First-principles data

LaAsO3 (P21/m), (110) surface by r²SCAN -> surface energy γ 0.6 J/m2
V4Si4O13 (P-1) by r²SCAN+U (remark: the crystal is unstable) -> O2 release energy 4.49 eV per molecule